First-principles data

Q: What does r2SCAN+rVV10 give for tetragonal MgGeN2 (magnesium germanium nitride) (I-42d, No. 122)?
A: The net magnetization is 0.00 μB per atom.

Task: estimate the PBEsol result for tetragonal Hf4RhHg (P4/mmm, No. 123).
Answer: E_f -0.41 eV per atom

Q: What does r²SCAN give for tetragonal ScMg2Zn (I4/mmm, No. 139)?
A: The G-modulus is 37 GPa and the modulus of elasticity in tension is 90 GPa.

Q: What does G0W0 with spin-orbit coupling give for RbScO2 (P63/mmc)?
A: The calculated band-gap energy is 5.97 eV.